Task: estimate the DFT-r2SCAN result for hexagonal LaSc<sub>2</sub>Zn<sub>6</sub> in P6/mmm, hexagonal.
Answer: density of states at the Fermi level 0.60 per eV per atom

Task: estimate the r2SCAN+rVV10 result for monoclinic RhF<sub>5</sub> (rhodium(V) fluoride) in C2/c, monoclinic.
Answer: computed E<sub>gap</sub> 0.27 eV

Task: estimate the DFT-r2SCAN result for tetragonal Mg<sub>2</sub>Pt<sub>4</sub>Cu<sub>2</sub>B in I4/mmm, tetragonal.
Answer: CIELAB lightness L* 78, a* coordinate in CIELAB color space -2, colour coordinate b* -3 and chroma (C*<sub>ab</sub>) 4

Task: estimate the DFT-r2SCAN result for Ag4BiF8 in R-3m (remark: elastically unstable).
Answer: crystallographic density D<sub>x</sub> 5.52 g/cm³

Q: What does DFT-r2SCAN give for orthorhombic Hf<sub>3</sub>MoZn<sub>2</sub> in Cmmm, orthorhombic?
A: The ΔE<sub>f</sub> is -0.22 eV atom⁻¹.

Q: What does DFT-r2SCAN give for Y2ScGa9 in P4/mmm?
A: The unscreened Drude plasma energy is 6.38 eV, the lowest bare plasma energy over all polarisations is 6.33 eV, the lowest plasmon excitation energy is 14.33 eV, the −ε′/ε″ (633 nm) is 0.35, the total solar absorptance of an opaque surface is 29 % and the daylight transmittance of a 10 nm film is 12 %.

Task: estimate the DFT-r2SCAN result for trigonal Tl<sub>3</sub>NbBr<sub>2</sub>F<sub>6</sub> in P-3m1, trigonal.
Answer: conduction-band density-of-states effective mass 26 m0, effective density of states in the conduction band at 300 K 3.2e+21 per cm³, CB1–CB2 separation 0.00 eV, m<sub>h</sub> 0.49 m0, density-of-states mass m<sub>d</sub>* for holes 0.49 m0 and 300 K effective density of valence-band states N<sub>V</sub> 8.6e+18 per cm³

Task: estimate the DFT-r2SCAN result for orthorhombic CaYCuAu in Amm2, orthorhombic.
Answer: Drude plasma energy ħΩ_p 3.74 eV, rms electron group velocity at E<sub>F</sub> 4.52 ×10⁵ m/s, ρ·λ 17.9 ×10⁻¹⁶ Ω m², minimum plasma frequency 3.12 eV, maximum Drude plasma frequency 4.19 eV and ρλ product along the best axis 14.6 ×10⁻¹⁶ Ω m²

Q: What does r2SCAN+rVV10 give for TlNpCl6 in P-31c?
A: The distance between the nearest neptunium and chlorine atoms is 2.52 Å and the distance between the nearest thallium and chlorine atoms is 3.17 Å.

Task: estimate the DFT-r2SCAN result for BaAlGeF in P4/nmm.
Answer: absolute value of eQV_zz/h at the aluminum nucleus 1.02 MHz, highest Al NQR frequency 0.305 MHz, electric field gradient (EFG) V<sub>zz</sub> at germanium nuclei -3.06 ×10²¹ V/m², electric field gradient asymmetry η at the germanium nucleus 0.00, absolute value of eQV_zz/h at the germanium nucleus 14.5 MHz and highest Ge NQR frequency 2.42 MHz

Task: estimate the r2SCAN+rVV10 result for rhombohedral Sr<sub>4</sub>P<sub>2</sub>IBr in R-3m, rhombohedral.
Answer: electron band mass 0.45 m0

Q: What does r2SCAN+rVV10 give for triclinic RbBrCl<sub>3</sub> in P1, triclinic?
A: The ΔE<sub>f</sub> is -1.05 eV atom⁻¹.